Simulation summary

| formula | space group | system | theory | length of the most stretched Ti–N bond at 12.5% tensile strain [Å] | length of the most stretched Ti–N bond at 15% tensile strain [Å] | length of the most stretched Ti–N bond at 17.5% tensile strain [Å] | length of the most stretched Ti–N bond at 20% tensile strain [Å] |
|---|---|---|---|---|---|---|---|
| TiN | Fm-3m | in tension along [211], other stresses relaxed | r2SCAN | 2.307 | 2.360 | 2.420 | 2.482 |